DFT results

DD-r2SCANH with spin-orbit coupling run on chalcopyrite AgGaTe2 finished: minimum direct energy gap less the fundamental gap with the dielectric-dependent hybrid DD-r²SCANH = 0.00 eV
DD-r2SCANH with spin-orbit coupling run on hexagonal BaAgP (P63/mmc) finished: minimum direct energy gap less the fundamental gap with the dielectric-dependent hybrid DD-r²SCANH = 0.47 eV
DD-r2SCANH with spin-orbit coupling run on spinel CdAl2Se4 finished: minimum direct energy gap less the fundamental gap with the dielectric-dependent hybrid DD-r²SCANH = 0.00 eV
DD-r2SCANH with spin-orbit coupling run on tetragonal Sr2GaO3Br (P4/nmm) finished: minimum direct energy gap less the fundamental gap with the dielectric-dependent hybrid DD-r²SCANH = 0.22 eV